{"compound": "InAlAsSb", "space_group": "P3m1", "system": "(11-20) face, film 8.6 angstroms in thickness", "method": "HLE16", "calculated smallest direct gap [eV]": 1.545}
{"compound": "Pt4AuCu", "space_group": "P4/mmm", "system": "(110) face, film 3.9 angstroms in thickness", "method": "r2SCAN+SOC", "density of states N(E) averaged over approximately EF ± 0.2 eV [states/eV per atom]": 1.328}
{"compound": "Sc3SeS2", "space_group": "Immm", "system": "(001) face, film 5.6 angstroms in thickness", "method": "MS-B86bl", "vacuum work function [eV]": 2.47}
{"compound": "Ba2SrWO6", "space_group": "C2/m", "system": "(010) surface, 12.0 Å film", "method": "r2SCAN+D3(BJ)-ATM", "electron affinity χ [eV]": 1.85}
{"compound": "SrCaRuH6", "space_group": "F-43m", "method": "r²SCAN", "calculated energy band gap [eV]": 2.69}
{"compound": "Ba3In2BiSb3", "space_group": "Cm", "method": "MACE-MPA-0 (machine-learned potential)", "arithmetic mean of the Voigt and Reuss shear moduli [GPa]": 11.56, "modulus of elasticity (Hill average) [GPa]": 30.06, "highest Γ-point phonon frequency of the simulation cell [cm-1]": 120.6, "ΔE_mix vs. C2/m Ba3In2Bi4 and C2/m Ba3In2Sb4 [meV atom⁻¹]": -2.066, "Poisson's ratio from the Hill-averaged bulk and shear moduli": 0.300, "longitudinal wave speed cL in a polycrystal [km s⁻¹]": 2.606}
{"compound": "NaAuI4O12", "space_group": "P1", "system": "Ti substituting for I (site 2 of 4), 1 in 8", "method": "vdW-DF-C09", "net spin magnetization integrated over the cell [μ_B]": 1, "largest on-site spin moment [μ_B]": 0.261}
{"compound": "Ba2Sr6Ca", "space_group": "C2/m", "system": "(001) surface, 11.9 Å film", "method": "r²SCAN", "density of states N(E) averaged over approximately EF ± 0.2 eV [states/eV per atom]": 1.544}
{"compound": "NbNiAs", "system": "(100) film, about 9 Å thick, with Sb for the outermost As", "method": "r²SCAN", "density of states N(E) averaged over approximately EF ± 0.2 eV [states/eV per atom]": 0.588}
{"compound": "CaBiS2Br", "space_group": "C2/m", "system": "(010) face, film 8.0 angstroms in thickness", "method": "HSE06", "⟨dNN⟩ [Å]": 2.641, "geometric slab thickness excluding atomic radii [Å]": 6.791, "smallest interatomic separation [Å]": 2.507}
{"compound": "CdHg3Te4", "space_group": "R3m", "system": "(11-20) face, film 6.9 angstroms in thickness", "method": "r2SCAN+D3(BJ)-ATM", "calculated energy band gap [eV]": 1.17}
{"compound": "Ra2ZrO4", "space_group": "I4/mmm", "system": "(100) face, film 10.5 angstroms in thickness", "method": "r²SCAN", "electron affinity χ [eV]": 0.99}